Crystal & Space group & System & Functional & Remark & ΔE$_{f}$ [eV] \\
\hline
tetragonal Zn$_{4}$Au$_{3}$Ba$_{2}$Ge & P$\bar{4}$m2 & neutral interstitial gold, relative to the pure elements, supercell of 30 atoms & BEEF-vdW & doubtful: it includes the strain energy of another functional's geometry & 1.5 \\
CsAgO & I4/mmm & neutral Cu interstitial, 36-atom cell, from the pure elements & HSE06 & doubtful: it includes the strain energy of another functional's geometry & 1.1 \\